{"compound": "Ag3VO4", "space_group": "Imm2", "method": "SG4", "calculated band gap [eV]": 0.00}
{"compound": "CuHgInTe2S", "space_group": "P1", "method": "r2SCAN", "volume [Å³/atom]": 28.7}
{"compound": "WVGeSi3", "space_group": "Cm", "method": "PET-OMAD-S (machine-learned potential)", "volume [Å³/atom]": 13.4}
{"compound": "ordered Sc0.2In0.6Ga0.2N", "space_group": "R3m", "system": "-1.5% (0001) biaxial strain", "method": "PET-MAD-S 1.6+D3(BJ) (machine-learned potential)", "lowest optical phonon at the zone centre (negative if imaginary) [cm⁻¹]": 49.31}
{"compound": "Ag2ZnPbTe4", "space_group": "I-4", "method": "rev-vdW-DF2", "density of states within about 0.2 eV of the Fermi level [states/eV per atom]": 0.204}
{"compound": "Pt3Zn2Al", "space_group": "Cmmm", "method": "PBEsol", "density of states within about 0.2 eV of the Fermi level [states/eV per atom]": 0.272}
{"compound": "CsAlSe3", "space_group": "Cc", "system": "-0.8% (001) biaxial strain", "method": "PET-OMAD-S (machine-learned potential)", "remark": "without LO-TO splitting", "highest zone-center phonon [cm-1]": 392}
{"compound": "LaNiSb2", "space_group": "P4/nmm", "system": "+0.5% (110) biaxial strain", "method": "r2SCAN", "volume [Å³/atom]": 24.8}
{"compound": "LaMgAg", "space_group": "I4/mmm", "method": "PBEsol", "lowest optical phonon at the zone centre (negative if imaginary) [cm⁻¹]": 66.61, "resistivity from phonons at 300 K (in the basal plane) [μΩ cm]": 63.99, "resistivity from phonons at 300 K (along c) [μΩ cm]": 84.46, "electron-phonon coupling constant λ": 0.734, "electrons' mean free path at 300 K [nm]": 2.584}
{"compound": "CsNdS2", "space_group": "P63/mmc", "system": "pressurized to 3 GPa", "method": "r2SCAN", "magnetic moment [μB/atom]": 0.75}
{"compound": "Be2SbN3", "space_group": "Cmc21", "method": "r2SCAN", "density [g/cm³]": 5.182, "mean distance to the nearest neighbour [Å]": 1.799, "lattice constant a [Å]": 9.116, "lattice constant b [Å]": 5.200, "lattice constant c [Å]": 4.916, "mean distance from the Sb site to its 4 nearest neighbours [Å]": 2.001}
{"compound": "ordered Mg0.25Cd0.75S0.5Se0.5", "space_group": "R3m", "method": "MACE-MPA-0 (machine-learned potential)", "formation energy [eV/atom]": -0.69}